Simulation summary

When rhombohedral Al₂O₃(01-12) on monoclinic ZnSiO₃(110) is calculated with r2SCAN+rVV10, the interfacial work of separation is 1.55 J/m², the smallest cross-interface atomic separation is 1.84 Å and the interface dipole is 0.0637 eV. When a film of MAX-phase Ti₂GaN(0001) on cubic ZnS(110) is calculated with r2SCAN+rVV10 with HSE06 band edges (remark: this method failed a lab check: a barrier's change between two metals on one substrate), the electron barrier height is 0.662 eV and the hole barrier height is 2.74 eV.